formula; space group; case; theory; remark; result
Ba2 O1(001) slab; P4/nmm, No. 129; terminated by Ba over O; r2SCAN+rVV10; -; "cleavage energy 30.6 meV/Å²; tensile surface stress averaged over directions 0.3 N/m"
N4 Sr3 W1; Pmn2₁, No. 31; W_N center, 4b lattice site, (x, y, z) = (0.2, 0.69, 0.55), growth limit where this defect forms most easily; r2SCAN with HSE06 band edges; further charges may be stable; formation energy with Fermi level in mid gap 6.83 eV
La3CuSiS7; P63; (11-20) surface, ending in La over LaS, from the bulk band edges; r2SCAN; -; electron affinity 2.06 eV
Cs(C2HO4)(C2H2O4)·2H2O; P-1; (10-1) surface, ending in O over 2 H, from the bulk band edges; r2SCAN+rVV10; -; electron affinity 3.08 eV
alpha-LaS₂(001) slab; P2₁/c, No. 14; terminated by LaS over S; r2SCAN; -; computed gap at face 0.94 eV
Ti₀.₀₅Hf₀.₉₅O₂; P2₁/c, No. 14; configurationally random alloy; HSE06; -; computed band gap 4.59 eV
SnTe₀.₃₇₅S₀.₆₂₅; Pnma, No. 62; configurationally random alloy; r2SCAN+rVV10; -; volume 27.8 Å³ per atom
Ba3 In2 P4; C2/c, No. 15; Mg_In center; HSE06; -; "transition level above valence band (+1/-1) 0.22 eV; transition level below conduction band (+1/-1) 1.60 eV"
ordered Ga₀.₂₅Al₀.₇₅As(210) slab; P4̄3m, No. 215; terminated by Ga (out of GaAl) over a half-occupied layer of As, a half-occupied layer of Al and 2 As, from the bulk band edges; r2SCAN; -; electron affinity 3.64 eV
wurtzite AlN; -; carbon–vacancy pair moving on the nitrogen sublattice, net charge 0; HSE06; -; "migration barrier (within the (0 0 1) plane) 5.00 eV; top of the highest hop in which the guest moves 4.51 eV"
ordered Hf₀.₅Zr₀.₅O₂; Pc, No. 7; nearest-neighbor V_O–Ta_Hf pair, atomically ordered alloy; HSE06; "some electrons of Ta_Hf–v_O(-5) may be the host's own; Ta_Hf–v_O(-5) may not be converged"; net spin moment (charge -5) 0 μB
delafossite CuAlO₂; R3̄m, No. 166; Al_Cu center; r2SCAN with HSE06 band edges; -; "unpaired electrons (charge +2) 0.00; unpaired electrons (charge +1) 1; unpaired electrons (charge 0) 0.00; unpaired electrons (charge -1) 1"
cubic Y₂O₃; Ia3̄, No. 206; nearest-neighbor V_Y–Al_Y pair; HSE06; -; net spin moment (charge -3) 0 μB
CrSb2; Pnnm; (010) surface, ending in half a plane of Cr over Sb; r2SCAN; -; work function 4.44 eV
La3 Sb1 Se6(111) slab; Cmc2₁, No. 36; terminated by La over Se, from the bulk band edges; r2SCAN+rVV10; -; ionization potential 5.04 eV
Ba2 O1 Te1; P4/nmm, No. 129; Teᵢ center; r2SCAN+rVV10 with HSE06 band edges; -; "zero phonon line (electron capture at charge +1) 1.98 eV; relaxation energy (electron capture at charge +1) 0.53 eV; mean phonon energy (electron capture at charge +1) 18 meV; lower bound on the Huang Rhys factor (electron capture at charge +1) 30.3; classical barrier to nonradiative capture (electron capture at charge +1) 0.99 eV; emission peak if radiative (electron capture at charge +1) 1.45 eV"
tetragonal SnO; -; nearest-neighbor Hᵢ–V_O pair; HSE06; the atom fills the vacancy; binding energy (positive if they attract) (v_O(0) + H_i(+1) → v_O–H_i(+1)) 1.28 eV
δ-Ti₃Hg(110) slab; Pm3̄m, No. 221; terminated by a half-occupied layer of TiHg over 2 Ti; r2SCAN; -; moment within spheres of topmost atoms (Ti) 0.87 μB
Cu1 Ni3; Pm3̄m, No. 221; Sn at infinite dilution; r2SCAN; "it replaces Cu; with a chemical potential of 0.0 eV for the replaced atom"; heat of solution from its element -0.28 eV
Ag2 Cd1 Se4 Si1; I4̄2m, No. 121; Fe_Cd center, optimal growth conditions for forming the defect; r2SCAN+rVV10 with HSE06 band edges; -; "formation energy with Fermi level at valence band top (charge +1) 0.02 eV; formation energy with Fermi level at valence band top (charge 0) 0.20 eV; formation energy with Fermi level at valence band top (charge -1) 2.06 eV"
N3 V1 Zn2; Cmc2₁, No. 36; N_Zn center; HSE06; -; "transition level above valence band (+3/+2) 0.76 eV; transition level below conduction band (+3/+2) 1.59 eV"
Sc2 Se3; C2/m, No. 12; O_Se center, Wyckoff 4i, x = 0.26, y = 0, z = 0.75, growth conditions giving the defect its lowest formation energy; r2SCAN with HSE06 band edges; -; formation energy with Fermi level in mid gap 0.83 eV
Hf2 O5 Se2 Y2; I4/mmm, No. 139; small electron polaron; r2SCAN; no self-trapped carrier was found; trapping energy 0.00 eV
BaAl2O(BO3)2; R32; Gd on Ba's site; r2SCAN with HSE06 band edges; -; "unpaired electrons outside 4f shells (charge +1) 0.00; unpaired electrons outside 4f shells (charge 0) 1; unpaired electrons outside 4f shells (charge -1) 0.00"